- CuInAsCl (I212121): DFT (PBEsol) enthalpy of formation -0.23 eV per atom
- ScB2N3 (P63/mmc): rev-vdW-DF2 average volume per atom 8.3 Å³ per atom